Computed values

- monoclinic (P21/c) Hf0.5Zr0.5O2 with Ce on 3.12% of the cation sites, stress-free, one quasi-random Zr16Hf15CeO64 cell: DFT-LDA (remark: not checked against measurements) average high-frequency dielectric constant ε$_∞$ 5.22
- Ge+Ti co-substituted Hf$_{0.5}$Zr$_{0.5}$O$_2$ with the tetragonal P42/nmc structure (cation-site fractions: 6.25% Ge, 6.25% Ti), no applied stress, one SQS realization with cell contents Hf$_{14}$Zr$_{14}$Ge$_2$Ti$_2$O$_{64}$: r²SCAN+rVV10 (remark: not checked against measurements; the cell is held, and may deform if free) average high-frequency dielectric constant ε$_∞$ 4.96
- monoclinic HfO$_2$, space group P21/c, doped with magnesium (9.38% of cation sites) and containing 4.69% compensating oxygen vacancies, no applied stress, one SQS realization with cell contents Hf$_{29}$Mg$_3$O$_{61}$: HSE (remark: not checked against measurements) average high-frequency dielectric constant ε$_∞$ 4.09
- polar orthorhombic (Pca21) HfO2 with Sn on 12.5% of the cation sites, stress-free, one quasi-random Hf28Sn4O64 cell: GGA-PBEsol (remark: not checked against measurements) average high-frequency dielectric constant ε$_∞$ 5.14
- monoclinic HfO$_2$ (P21/c), σ$_{ij}$ = 0 for all components: DFT-LDA (remark: not checked against measurements) average high-frequency dielectric constant ε$_∞$ 4.98
- polar orthorhombic ZrO$_2$ (space group Pca2_1) with 6.25% of the cations replaced by Sc and 3.12% by Mo, no applied stress, one SQS realization with cell contents Zr$_{29}$Sc$_2$MoO$_{64}$: DFT-LDA (remark: not checked against measurements) average high-frequency dielectric constant ε$_∞$ 5.63
- Pca21-phase Hf$_{0.5}$Zr$_{0.5}$O$_2$ doped with 6.25% Gd and 3.12% Ce (cation-site basis) and containing 1.56% compensating O vacancies (O-site basis), no applied stress, one SQS realization with cell contents Zr$_{15}$Hf$_{14}$Gd$_2$CeO$_{63}$: GGA-PBEsol (remark: not checked against measurements) average high-frequency dielectric constant ε$_∞$ 5.35
- monoclinic (P21/c) HfO2 with Tb on 12.5% of the cation sites and compensating vacancies on 3.12% of the O sites, stress-free, one quasi-random Hf28Tb4O62 cell: r²SCAN+rVV10 (remark: not checked against measurements) average high-frequency dielectric constant ε$_∞$ 4.48
- monoclinic HfO$_2$ (P21/c) alloyed with Ca and Nb at 3.12% and 6.25% of the metal sites, respectively, no applied stress, one SQS realization with cell contents Hf$_{29}$Nb$_2$CaO$_{64}$: HSE (remark: not checked against measurements) average high-frequency dielectric constant ε$_∞$ 4.33
- t-phase ZrO$_2$ (space group P42/nmc) with 6.25 cation% Ge, +3% biaxial strain relative to the polar phase's (111) plane, lowest-energy orientation for this phase, one Zr$_{30}$Ge$_2$O$_{64}$ SQS cell: DFT-LDA (remark: not checked against measurements; the tetragonal cell is distorted, and is tetragonal only on average) average high-frequency dielectric constant ε$_∞$ 5.41
- polar orthorhombic Hf$_{0.5}$Zr$_{0.5}$O$_2$ (space group Pca2_1) with 12.5% of the cations replaced by Gd and 12.5% by Nb, no applied stress, one SQS realization with cell contents Hf$_{12}$Zr$_{12}$Gd$_4$Nb$_4$O$_{64}$: GGA-PBEsol (remark: not checked against measurements) average high-frequency dielectric constant ε$_∞$ 5.48
- tetragonal (P42/nmc) ZrO2 with Y on 3.12% of the cation sites and Ta on 3.12% of the cation sites, stress-free, one quasi-random Zr30YTaO64 cell: r²SCAN+rVV10 (remark: not checked against measurements) average high-frequency dielectric constant ε$_∞$ 5.09